DFT results

r2SCAN predicts that Fe₂NiPd(001) (space group P4/mmm) has an E_surf of 2.04 J/m^2.
r2SCAN+rVV10 gives the (001) surface of AgGeSbO5 (space group Pna21) (remark: may be polar) an E_surf of 1.44 J/m^2.
PBEsol predicts that the (11-21) surface of MgSi9C9 (space group P3m1) (remark: may be polar) has an E_surf of 3.06 J/m^2.
r2SCAN gives Cu₅Al₉TiS₂₀(111) (space group C2/m) an E_surf of 0.55 J/m^2.